*CCCHCHO → *CHCHCC + *O over Cu(111) by RPBE//rev-vdW-DF2 -> intrinsic activation energy of the surface step, from the adsorbed reactant 1.95 eV